DFT results

[r²SCAN+rVV10//rev-vdW-DF2] (CH3)3CNH2 adsorbed on Mo(110) precovered with 1.7 PhEt per nm², 1.75 nm² cell, PhEt: ethylbenzene (remark: the same calculation in rev-vdW-DF2 missed its lab check on clean surfaces; the search may have missed a lower arrangement of the layer; the clean surface's cell may differ in width): ΔE_ads relative to the clean surface (positive = weaker adsorption) = 0.30 eV
[rev-vdW-DF2] atomic hydrogen adsorbed on ruthenium (10-15) with CO preadsorbed at 5.9 per nm², 1.69 nm² cell (remark: this method missed its lab check on clean surfaces; the clean surface's cell may differ in width): ΔE_ads relative to the clean surface (positive = weaker adsorption) = 0.03 eV